{"formula": "GaAlSb₂", "sg": "#160", "xc": "HSE06@PBE", "calculated smallest valence-to-conduction band gap at the same k-point [eV]": 0.894}